monoclinic InTaAs<sub>2</sub>Cl<sub>2</sub> [Pm], +1.6% biaxial strain in the (001) plane / optB88-vdW / energy relative to the unstrained structure 1.519 meV per atom / half-trace of the in-plane stress tensor (compression negative) 0.409 GPa
monoclinic Mo<sub>4</sub>Se<sub>3</sub>Te<sub>5</sub> [Pm], +3% uniaxial strain along [010], other dimensions held / rVV10 (remark: doubtful: the average over energy may be far from the value at the Fermi level itself, and can even change the other way) / DOS within ~0.4 eV of E<sub>F</sub> 0.379 states/eV per atom
ZrNb6N7 [R-3m] / PET-OMat-S (machine-learned potential) / V/N 11 Å3/atom
wurtzite beryllium telluride, +1.5% uniaxial strain along [11-20] / SCAN / V/N 23 Å3/atom
InGaS2 [R3m] / PBE0@PBE / calculated direct gap E<sub>g</sub>,dir 2.264 eV
rhombohedral LuScAl<sub>2</sub>O<sub>6</sub> [R3] / PBEsol / mass per unit volume 6.182 g/cc / average nearest-neighbor distance 1.926 Å / a 5.146 Å / lattice parameter c 13.00 Å / mean Lu-site bond distance (CN = 6) 2.259 Å
tetragonal LuSi<sub>2</sub>TaO<sub>8</sub> [I-4], -1.2% biaxial strain in the (001) plane / PBE (remark: doubtful: the k-points may have missed a band edge, or a crossing of bands) / effective mass of electrons 4.43 mₑ
cubic Li<sub>6</sub>NBr<sub>3</sub> [Fm-3m], at 16 GPa / rSCAN / calculated direct gap E<sub>g</sub>,dir 2.925 eV